{"compound": "the aqueous oxidation of the Ge-Si bond of Ge(SiH3)2(OH)-SiH3 (a cluster model of SiGe) by H2O2 with HCl", "system": "3 further explicit waters, etchant at 1 mol/L, its parts already together, multistep oxidation", "method": "ωB97M-V/SMD//B3LYP-D4", "remark": "this method missed its lab check", "relative Gibbs energy of the post-reaction complex (25 °C, separated reactants as zero) [kJ mol⁻¹]": -442.2}
{"compound": "the aqueous cleavage of the Ge-O bond of Ge(OH)3-OSiH3 (a cluster model of SiGe's oxide) by H3PO4", "system": "1 further explicit water, etchant at 1 mol/L, associative path", "method": "ωB97M-V/C-PCM//B3LYP-D4", "remark": "this method missed its lab check", "relative Gibbs energy of the post-reaction complex (25 °C, separated reactants as zero) [kJ mol⁻¹]": 19.7}
{"compound": "the aqueous cleavage of the Al-P bond of AlCl2(H2O)-PH2 (a cluster model of AlP) by HBr", "system": "3 further explicit waters, etchant at 1 mol/L, its parts already together, a path on which the metal first binds the new group", "method": "LC-ωPBE-D3(BJ)/SMD//B3LYP-D4", "remark": "this method missed its lab check; includes the metal's uptake of water; the metal may hold too few waters", "relative Gibbs energy of the post-reaction complex (25 °C, separated reactants as zero) [kJ mol⁻¹]": -77.0}
{"compound": "aqueous reaction Zr(OSiH₃)₂(OH)-OSiH₃ + HCl (Zr–O cleavage, Zr silicate cluster model)", "system": "1 M pre-complexed etchant, +3 explicit H2O, new metal-ligand bond forms first", "method": "PBE0-D3(BJ)/SMD//B3LYP-D4", "remark": "this method missed its lab check; includes the metal's uptake of water; the metal may hold too few waters; forms with a further bridge, which can be much lower, were left out", "relative Gibbs energy of the post-reaction complex (25 °C, separated reactants as zero) [kJ mol⁻¹]": -28.0}
{"compound": "aqueous-phase scission of the indium–phosphorus bond in InCl₂(H₂O)-PH₂ (a molecular model for InP) by the OH⁻ ion", "system": "1 M etchant, +3 explicit H2O, hydrolytic cleavage", "method": "ωB97M-V/C-PCM//B3LYP-D4", "remark": "this method missed its lab check; includes the metal's uptake of water; the metal may hold too few waters", "relative Gibbs energy of the post-reaction complex (25 °C, separated reactants as zero) [kJ mol⁻¹]": -44.8}
{"compound": "aqueous-phase scission of the silicon–nitrogen bond in Si(OH)₃-N(CH₃)SiH₃ (a molecular model for SiCN) by the OH⁻ ion", "system": "plus 3 explicit H2O, etchant conc. 1 M, proceeding associatively", "method": "ωB97M-V/SMD//B3LYP-D4", "remark": "this method missed its lab check", "relative Gibbs energy of the post-reaction complex (25 °C, separated reactants as zero) [kJ mol⁻¹]": -44.4}
{"compound": "the aqueous cleavage of the Si-O bond of Si(OSiH3)F2-OSiH3 (a cluster model of SiO2) by acid hydrolysis with H3O⁺", "system": "4 further explicit waters, etchant at 1 mol/L, associative path", "method": "ωB97M-V/C-PCM//B3LYP-D4", "remark": "this method missed its lab check; probably too high, as the hydronium must stay beside the bond", "relative Gibbs energy of the post-reaction complex (25 °C, separated reactants as zero) [kJ mol⁻¹]": 52.9}
{"compound": "the aqueous cleavage of the Si-Si bond of Si(OH)3-SiH2PH2 (a cluster model of phosphorus-doped silicon) by HF", "system": "3 further explicit waters, etchant at 1 mol/L, associative path", "method": "ωB97M-V/C-PCM//B3LYP-D4", "remark": "this method missed its lab check", "relative Gibbs energy of the post-reaction complex (25 °C, separated reactants as zero) [kJ mol⁻¹]": -114.6}
{"compound": "aqueous-phase Si-O bond-breaking reaction between the H₂F₃⁻ anion and Si(OH)F₂-OH", "system": "plus 3 explicit H2O, etchant conc. 1 M, proceeding associatively", "method": "ωB97M-V/C-PCM//B3LYP-D4", "remark": "this method missed its lab check", "relative Gibbs energy of the post-reaction complex (25 °C, separated reactants as zero) [kJ mol⁻¹]": -51.5}
{"compound": "Si–N bond cleavage by aqueous HF₂⁻ in the silicon nitride cluster model Si(OH)₃-NHSiH₃", "system": "plus 2 explicit H2O, etchant conc. 1 M, proceeding associatively", "method": "ωB97M-V/SMD//B3LYP-D4", "remark": "this method missed its lab check", "relative Gibbs energy of the post-reaction complex (25 °C, separated reactants as zero) [kJ mol⁻¹]": -26.0}
{"compound": "aqueous oxidation of the Ge-Ge bond of Ge(OH)2-Ge on an edge of a ten-atom cage cut from germanium and capped with H, as on a (100) face (a cluster model of germanium) by peracetic acid", "system": "extra explicit H2O: 3, etchant: 1 mol/L, reaction type: multistep oxidation", "method": "PBE0-D3(BJ)/SMD//B3LYP-D4", "remark": "this method missed its lab check", "relative Gibbs energy of the post-reaction complex (25 °C, separated reactants as zero) [kJ mol⁻¹]": -345.3}
{"compound": "H₂PO₄⁻-promoted Si–O bond hydrolysis of the SiO₂ cluster model SiF₃-OSiH₃ in water", "system": "plus 3 explicit H2O, etchant conc. 1 M, proceeding associatively", "method": "r²SCAN-D4/SMD//B3LYP-D4", "remark": "this method missed its lab check", "relative Gibbs energy of the post-reaction complex (25 °C, separated reactants as zero) [kJ mol⁻¹]": -7.6}
{"compound": "the aqueous cleavage of the Si-Si bond of Si(OH)3-SiH2F (a cluster model of silicon) by OH⁻", "system": "3 further explicit waters, etchant at 1 mol/L, associative path", "method": "DLPNO-CCSD(T)/CBS//B3LYP-D4 plus ωB97M-V/SMD solvation", "remark": "this method missed its lab check", "relative Gibbs energy of the post-reaction complex (25 °C, separated reactants as zero) [kJ mol⁻¹]": -134.1}
{"compound": "Si-Si scission by NH₂O⁻(aq) (Si model cluster: SiHF₂-SiH₃)", "system": "plus 3 explicit H2O, etchant conc. 1 M, proceeding associatively", "method": "ωB97M-V/SMD//B3LYP-D4", "remark": "this method missed its lab check", "relative Gibbs energy of the post-reaction complex (25 °C, separated reactants as zero) [kJ mol⁻¹]": -171.7}
{"compound": "cleavage of the Sc–O bond by H₂O₂ (O–O bond retained) in water for the ScF₂(H₂O)-OSc(OH)₂(H₂O) cluster model of Sc₂O₃", "system": "with 3 extra explicit water molecules and 1 M etchant, route where the new group first attaches to the metal", "method": "LC-ωPBE-D3(BJ)/SMD//B3LYP-D4", "remark": "this method missed its lab check; includes the metal's uptake of water; the metal may hold too few waters; forms with a further bridge, which can be much lower, were left out", "relative Gibbs energy of the post-reaction complex (25 °C, separated reactants as zero) [kJ mol⁻¹]": -57.4}
{"compound": "aqueous-phase reaction of HF plus H₃O⁺ with the scandium silicate model cluster Sc(OH)₂(H₂O)–OSi(OH)₃ that breaks the Sc–O bond", "system": "1 M pre-complexed etchant, +3 explicit H2O, new metal-ligand bond forms first", "method": "ωB97M-V/C-PCM//B3LYP-D4", "remark": "this method missed its lab check; includes the metal's uptake of water; the metal may hold too few waters; forms with a further bridge, which can be much lower, were left out", "relative Gibbs energy of the post-reaction complex (25 °C, separated reactants as zero) [kJ mol⁻¹]": -145.8}
{"compound": "aqueous-phase scission of the tantalum–oxygen bond in TaO(OH)₂-OTaO(OH)₂ (a molecular model for Ta₂O₅) by the H₂PO₄⁻ ion", "system": "with 3 extra explicit water molecules and 1 M etchant, route where the new group first attaches to the metal", "method": "ωB97M-V/C-PCM//B3LYP-D4", "remark": "this method missed its lab check; includes the metal's uptake of water; the metal may hold too few waters; forms with a further bridge, which can be much lower, were left out", "relative Gibbs energy of the post-reaction complex (25 °C, separated reactants as zero) [kJ mol⁻¹]": -124.6}
{"compound": "the aqueous cleavage of the Ta-O bond of TaO(OH)2-OTaO(OH)2 (a cluster model of Ta2O5) by NH2OH (by its O)", "system": "3 further explicit waters, etchant at 1 mol/L, a path on which the metal first binds the new group", "method": "r²SCAN-D4/SMD//B3LYP-D4", "remark": "this method missed its lab check; includes the metal's uptake of water; the metal may hold too few waters; forms with a further bridge, which can be much lower, were left out", "relative Gibbs energy of the post-reaction complex (25 °C, separated reactants as zero) [kJ mol⁻¹]": -59.4}
{"compound": "HF attack on a WO₂(OH)-OWO₂OH cluster representing WO₃ with W–O bond rupture in aqueous medium", "system": "with 6 extra explicit water molecules and 1 M etchant, route where the new group first attaches to the metal", "method": "LC-ωPBE-D3(BJ)/SMD//B3LYP-D4", "remark": "this method missed its lab check; includes the metal's uptake of water; the metal may hold too few waters; forms with a further bridge, which can be much lower, were left out", "relative Gibbs energy of the post-reaction complex (25 °C, separated reactants as zero) [kJ mol⁻¹]": -59.8}
{"compound": "Sn-N scission by HF₂⁻ at an oxidized Sn nitride surface (aqueous, cluster model Sn(OH)₃-NHSn(OH)₃)", "system": "with 3 extra explicit water molecules and 1 M etchant, route where the new group first attaches to the metal", "method": "ωB97M-V/SMD//B3LYP-D4", "remark": "this method missed its lab check; includes the metal's uptake of water; the metal may hold too few waters; forms with a further bridge, which can be much lower, were left out", "relative Gibbs energy of the post-reaction complex (25 °C, separated reactants as zero) [kJ mol⁻¹]": -176.6}
{"compound": "Si-N bond breaking by aqueous NH₄⁺/HF₂⁻ etchant in the Si nitride model cluster Si(NHSiH₃)(OH)₂-NHSiH₃", "system": "3 additional explicit water molecules, 1 M preassociated etchant, associative pathway", "method": "PBE0-D3(BJ)/SMD//B3LYP-D4", "remark": "this method missed its lab check", "relative Gibbs energy of the post-reaction complex (25 °C, separated reactants as zero) [kJ mol⁻¹]": -22.6}
{"compound": "aqueous-phase scission of the silicon–germanium bond in SiH₂(OH)-GeH₃ (a molecular model for SiGe) by the NH₂O⁻ ion", "system": "plus 3 explicit H2O, etchant conc. 1 M, proceeding associatively", "method": "PBE0-D3(BJ)/SMD//B3LYP-D4", "remark": "this method missed its lab check", "relative Gibbs energy of the post-reaction complex (25 °C, separated reactants as zero) [kJ mol⁻¹]": -81.5}
{"compound": "the aqueous cleavage of the Ti-O bond of Ti(OH)3-OTi(OH)3 (a cluster model of TiO2) by HF2⁻", "system": "no further explicit waters, etchant at 1 mol/L, a path on which the metal first binds the new group", "method": "LC-ωPBE-D3(BJ)/SMD//B3LYP-D4", "remark": "this method missed its lab check; includes the metal's uptake of water; the metal may hold too few waters; with so few waters the separated reactants lie too high, so the etchant seems too reactive; forms with a further bridge, which can be much lower, were left out", "relative Gibbs energy of the post-reaction complex (25 °C, separated reactants as zero) [kJ mol⁻¹]": -30.2}
{"compound": "the aqueous cleavage of the Si-P bond of Si(OH)3-PH2 (a cluster model of phosphorus-doped silicon) by F⁻", "system": "3 further explicit waters, etchant at 1 mol/L, associative path", "method": "r²SCAN-D4/SMD//B3LYP-D4", "remark": "this method missed its lab check", "relative Gibbs energy of the post-reaction complex (25 °C, separated reactants as zero) [kJ mol⁻¹]": -55.2}